Computed values

Formula, System, Theory, Remark, Result
"F-Si(100) surface (2×1, 1 F on each dimer atom)", "etch step (*Si)2(*SiF)SiF + HF(g) → (*Si)(*SiF)SiF2 + *SiH (HF breaking the Si-Si back bond; biaxially strained by +2%), 1.23 nm² cell", HSE06-D3(BJ)//r2SCAN+rVV10 with a ωB97M-V cluster correction, r2SCAN+rVV10 missed its lab check on barriers, E(TS) − E(adsorbed reactants) 1.65 eV; TS energy relative to isolated reactants 1.29 eV; reverse barrier 2.17 eV
"stepped 4H-SiC(000-1) surface with bilayer steps, H-terminated except at the reaction site", "reaction SiHCl3(g) → SiHCl2* + Cl* (dissociative adsorption) at two neighbouring atoms of a step's edge (bare Si and bare Si), 2.62 nm² cell", RPBE//r2SCAN+rVV10, r2SCAN+rVV10 missed its lab check on barriers; a lower path may exist; a spin crossing wasn't calculated; its electronic state is in doubt, "surface reaction barrier from the adsorbed reactant, E_act 0.37 eV; reverse barrier 2.48 eV; max(E_j − E_i) over all states i and later states j of the reaction path 0.53 eV"